Simulation summary

Calculations on Ir2MnSi (I4/mmm) with r2SCAN yield a calculated Eg of 0.00 eV. With HSE06, we obtain for Ba4CaGd3Y4O15 (Pm) a calculated Eg of 1.41 eV.